DFT results

* clean molybdenum (110) surface, MoO2Cl2 adsorbed on a full inhibitor layer of acetic acid (bound by AcOH → C2H3O* + O* + ½ H2; 3.9 per nm²), less one molecule per cell,, 1.54 nm² periodic slab model: r2SCAN+rVV10 closest O···Mo contact, O of the molecule to Mo of the surface 2.14 angstrom, z-position of the precursor Mo relative to the top heavy atom of the undisturbed layer -0.6 angstrom, net Bader charge of the adsorbed molecule -1.23 e